{"compound": "In3AlSb3P", "space_group": "P3m1", "method": "r2SCAN", "ρ [g/cm3]": 5.092, "nearest-neighbor distance averaged over all atoms [Å]": 2.678, "unit cell dimension a [Å]": 4.441, "unit-cell parameter c [Å]": 14.66, "average first-shell bond length around the Sb site [Å]": 2.755}
{"compound": "Pd₆CrHf", "space_group": "P4/mmm", "method": "PBEsol", "ρ [g/cm3]": 12.15, "nearest-neighbor distance averaged over all atoms [Å]": 2.742, "unit cell dimension a [Å]": 3.905, "unit-cell parameter c [Å]": 7.787, "mean distance d_avg of the 12 nearest atoms from the Pd site [Å]": 2.758}
{"compound": "CaV4O10", "space_group": "Pmm2", "system": "spins alternating (100) planes", "method": "r2SCAN", "ρ [g/cm3]": 3.492, "nearest-neighbor distance averaged over all atoms [Å]": 1.776}
{"compound": "Mg2PSb3", "space_group": "Cmc21", "method": "r2SCAN", "ρ [g/cm3]": 3.945, "nearest-neighbor distance averaged over all atoms [Å]": 2.622, "unit cell dimension a [Å]": 13.56, "b [Å]": 7.680, "unit-cell parameter c [Å]": 7.190, "average first-shell bond length around the Sb site [Å]": 2.558}
{"compound": "Pb2ZnWO6", "space_group": "Fm-3m", "method": "r2SCAN", "ρ [g/cm3]": 9.818, "nearest-neighbor distance averaged over all atoms [Å]": 2.122, "unit cell dimension a [Å]": 8.010, "mean distance d_avg of the 6 nearest atoms from the Zn site [Å]": 2.080}
{"compound": "PbSnZn2Se4", "space_group": "R3m", "method": "PBEsol", "ρ [g/cm3]": 7.117, "nearest-neighbor distance averaged over all atoms [Å]": 2.781, "unit cell dimension a [Å]": 3.967, "unit-cell parameter c [Å]": 39.68, "mean distance d_avg of the 6 nearest atoms from the Se site [Å]": 2.831}
{"compound": "RuAg", "space_group": "P4/mmm", "method": "PBEsol", "ρ [g/cm3]": 11.61, "nearest-neighbor distance averaged over all atoms [Å]": 2.616, "unit cell dimension a [Å]": 2.616, "unit-cell parameter c [Å]": 4.365, "mean distance d_avg of the 12 nearest atoms from the Ru site [Å]": 2.780}
{"compound": "VTaSnS₆", "space_group": "P-31c", "method": "rev-vdW-DF2", "ρ [g/cm3]": 4.901, "nearest-neighbor distance averaged over all atoms [Å]": 2.439, "unit cell dimension a [Å]": 6.149, "unit-cell parameter c [Å]": 11.24}